Zn<sub>3</sub>BeS<sub>4</sub> (zinc beryllium sulfide) (R3m), point defect Ag<sub>Zn</sub> / the study of a defect (r2SCAN, against HSE06's band edges, with one trapped carrier's self-interaction removed) / defect's formation energy in mid-gap, under the growth that favours it: 0.10 eV
Hg<sub>4</sub>BeSe<sub>5</sub> (mercury beryllium selenide) (I-4) / HSE06 hybrid DFT / calculated band gap: 0.6 eV
Ge<sub>3</sub>La<sub>2</sub>NaPdRh<sub>3</sub> (001) (P-4m2) / r2SCAN meta-GGA / surface energy: 0.8 J/m²
wurtzite InP (P63mc) / HSE06+D3, of the electrons alone, at long wavelengths / refractive index: 2.938 / birefringence: 0.043 [experiment: InP (F-43m): refractive index = 3.549 (at 619.9 nm, spectroscopic ellipsometry)]